DFT results

Calculations on ZrVS$_2$Se$_2$ [P$\bar{3}$m1] ((0001) in-plane biaxial strain of -2%) with rev-vdW-DF2 yield a spin polarisation of the electronic states near the Fermi level of 16.67 %, a highest spin moment of any atom of 0.885 μB, an energy relative to the unstrained structure of 7.213 meV atom⁻¹ and a half-trace of the in-plane stress tensor (compression negative) of -2.619 GPa. With SCAN+rVV10, we obtain for CaEuFe$_4$Si$_4$ [Cmmm] ((010) in-plane biaxial strain of -1%) a spin polarisation of the electronic states near the Fermi level of -6.63 % and a highest spin moment of any atom of 6.458 μB. Calculations on Ta2Ag9Ni [P4/mmm] with DFT-r2SCAN yield a spin polarisation of the electronic states near the Fermi level of 14.14 % and a highest spin moment of any atom of 1.410 μB. Calculations on CeAu2Sn2 [I4/mmm] with DFT (LDA) yield a spin polarisation of the electronic states near the Fermi level of 86.84 %.